Simulation summary

Q: What does r²SCAN give for Zr2InCSb (#160)?
A: The theoretical density is 7.14 g/cm^3, the energy of cohesion is 5.45 eV/atom and the D(E_F) is 0.388 per eV per atom.

Q: What does r²SCAN give for MoO3 (molybdenum trioxide) (#5)?
A: The bulk modulus B is 29 GPa.

Task: estimate the r2SCAN+rVV10 result for TlHoTe2 (R-3m).
Answer: shear modulus 23 GPa and elastic modulus (E) 56 GPa

Task: estimate the r²SCAN result for a (0001)-oriented surface of NaNb3Mo2O14 (#155).
Answer: surface energy 0.1 J/m^2

Q: What does r²SCAN give for WRe2C2 (#194)?
A: The magnetic moment per atom is 0.0 μB per atom.

Task: estimate the HSE result for Ga8Ti8O27S (#1).
Answer: calculated band gap 3.9 eV

Q: What does r²SCAN give for the (100) surface of LiIO3 (Pnma)?
A: The surface energy is 0.4 J/m^2.

Task: estimate the learned potential, on a structure that it relaxed and DFT didn't result for a (100)-oriented surface of CsPt2Cd3 (#63) (slab: large).
Answer: H adsorption energy from a machine-learned potential (geometry optimized with that potential, not DFT) -0.50 eV

As measured, KPt4Si4 (tetragonal, I4/mcm) has a density of 9.34 g/cm³ (directly measured, not X-ray density).
Q: What does r²SCAN give for KPt4Si4 (#97)?
A: The theoretical density is 9.36 g/cm^3, the formation energy with respect to competing phases is 200 meV atom⁻¹, the energy of cohesion is 5.24 eV/atom and the D(E_F) is 0.32 per eV per atom.

Task: estimate the r²SCAN result for Ni3RhPt2 (#123).
Answer: average volume per atom 13 Å³/atom

Task: estimate the r²SCAN result for a (010)-oriented surface of Ni3IrPt6B (#63) (slab: large).
Answer: r2SCAN-calculated adsorption energy E_ads for NH3 -1.42 eV

Task: estimate the r²SCAN result for (H3O)3Cd3(HCl)3I6ClF2 (Cm).
Answer: theoretical density 3.56 g/cm^3, formation energy with respect to competing phases 24 meV atom⁻¹ and energy of cohesion 2.73 eV/atom